{"compound": "tetragonal Ni₁₂P₅", "method": "DFT (r2SCAN)", "width of the hyperbolic range of photon energy [eV]": 0.00, "chroma C*": 7, "lightness L*": 77, "redness a*": 0.00, "yellowness b*": 7, "least plasma energy over polarisations [eV]": 2.98}
{"compound": "ScTeCl", "space_group": "Pmmn", "system": "gap: HSE06, wavelength: 589, thickness: 500", "method": "HSE06 (with r²SCAN's spin-orbit coupling added)", "theoretical band gap with spin-orbit coupling [eV]": 1.06, "theoretical excess of the least direct gap over the band gap with spin-orbit coupling [eV]": 0.26}
{"compound": "BeCu₂Li₃", "space_group": "C2/m", "method": "DFT (r2SCAN)", "volume [Å³ per atom]": 13.3}
{"compound": "NbInS₂", "space_group": "P-6m2", "method": "r²SCAN+rVV10", "width of the hyperbolic range of photon energy [eV]": 0.00, "chroma C*": 8, "lightness L*": 72, "redness a*": -2, "yellowness b*": -8, "least plasma energy over polarisations [eV]": 2.09}